When wurtzite CdTe is calculated with GGA-PBEsol, the mean electron effective mass is 0.06 electron masses. Experiment gives CdTe (F-43m) an electron mass of 0.11 m_e (density-of-states). When Pb2SnTiO6 in P21/c, monoclinic ((001)-plane biaxial strain: +1.5%) is calculated with GGA-PBEsol (remark: doubtful), the mean electron effective mass is 0.60 electron masses. We ran GFN1-xTB (tight binding) on a sheet of WMoS4 (+1.5% uniaxial strain along a shortest lattice vector, other dimensions held) and found that its mean electron effective mass is 0.47 electron masses. We ran LDA on Ga3AlB2N6 in Amm2, orthorhombic (pressurized to 2 GPa) and found that its mean electron effective mass is 0.34 electron masses. We ran LDA on LiNbO3 in C2/m, monoclinic (+1.6% [010] uniaxial strain, lateral dimensions fixed) and found that its mean electron effective mass is 1.28 electron masses. We ran GGA-PBE on Cd3S2Se in P3m1, trigonal ((0001)-plane biaxial strain: +0.75%) and found that its mean electron effective mass is 0.09 electron masses. When TaNbO5 in P2/m, monoclinic ((001)-plane biaxial strain: -2.4%) is calculated with GLLB-SC (remark: doubtful), the mean electron effective mass is 2.47 electron masses. We ran GGA-PBEsol on ordered Si0.75Ge0.25O2 in Pmmm, orthorhombic (uniaxial [100] strain of +0.5%) and found that its mean electron effective mass is 0.42 electron masses. When Pb2Sn2S3Se in R3m, rhombohedral is calculated with r²SCAN (remark: doubtful: the gap is so narrow that the bands may be inverted), the mean electron effective mass is 0.13 electron masses. When ordered Si1.5Ge1.5N4 in P-6, hexagonal is calculated with r²SCAN, the mean electron effective mass is 0.36 electron masses. We ran GGA-PBE on a free-standing 2D crystal of ordered InSe0.5S0.5 (isotropic in-plane strain of +3%) and found that its mean electron effective mass is 0.20 electron masses. We ran SCAN on ordered PbS0.2Te0.8 in I4/mmm, tetragonal (pressurized to 2 GPa) and found that its mean electron effective mass is 0.19 electron masses. We ran GGA-PBEsol on Sr2TiSnO6 in P4/mmm, tetragonal (shear strain of +6.75% between the [110] and [001] directions) and found that its mean electron effective mass is 0.41 electron masses. We ran r²SCAN+rVV10 on ScInSi2O7 in C2 (+1% biaxial strain in the (010) plane) and found that its mean electron effective mass is 0.52 electron masses. When rutile ZnF2 in P42/mnm, tetragonal (uniaxial [001] strain of -1.5%) is calculated with LDA, the mean electron effective mass is 0.43 electron masses. We ran r²SCAN on Mg2Cd2CaZnO6 in Cm, monoclinic and found that its mean electron effective mass is 0.29 electron masses. We ran LDA on CdZn3S2Se2 in P3m1, trigonal and found that its mean electron effective mass is 0.08 electron masses. We ran LDA on Sr2CP2Cl2 in C2/m (-1% biaxial strain in the (001) plane) and found that its mean electron effective mass is 1.60 electron masses. When ordered Ge0.3125Si0.6875 in Pm, monoclinic is calculated with GLLB-SC, the mean electron effective mass is 0.27 electron masses. We ran revPBE on NaO3F in P213 and found that its mean electron effective mass is 4.80 electron masses. When Pb3SnTi2O9 in Pmm2, orthorhombic is calculated with GGA-PBEsol, the mean electron effective mass is 0.58 electron masses. When LiBiCr4O8 in I-4m2, tetragonal is calculated with PW91, the mean electron effective mass is 0.83 electron masses. When antifluorite Na2Se in Fm-3m (-1% biaxial strain in the (110) plane) is calculated with LDA, the mean electron effective mass is 0.22 electron masses. We ran GGA-PBEsol on Pb2SSe in C2/m (remark: doubtful) and found that its mean electron effective mass is 0.13 electron masses. We ran r²SCAN on cubic BAs in F-43m, cubic and found that its mean electron effective mass is 0.29 electron masses. When monoclinic CsHSO4 ((100)-plane biaxial strain: -0.5%) is calculated with PBE+D3(BJ), the mean electron effective mass is 0.48 electron masses. When CdZnSc4O8 in F-43m is calculated with optB88-vdW, the mean electron effective mass is 0.39 electron masses. We ran r²SCAN+rVV10 on PbZnSeTe in P3m1, trigonal and found that its mean electron effective mass is 0.32 electron masses. When a free-standing 2D crystal of ordered W0.5Mo0.5Se2 is calculated with WC (remark: doubtful), the mean electron effective mass is 0.49 electron masses. When ilmenite-type MgSnO3 ((0001)-plane biaxial strain: -1.5%, cell clamped out of plane) is calculated with GGA-PBEsol, the mean electron effective mass is 0.30 electron masses. When Ga5Al3P4As4 in R3m, rhombohedral ((10-10)-plane biaxial strain: +2%, cell clamped out of plane) is calculated with GGA-PBEsol, the mean electron effective mass is 0.08 electron masses. We ran PW91 on GaP (uniaxial [110] strain of +2%) and found that its mean electron effective mass is 0.33 electron masses. As measured, GaP (F-43m) has an electron mass of 0.334 m_e (n-type, cyclotron mass, B along [110], pulsed-field cyclotron resonance).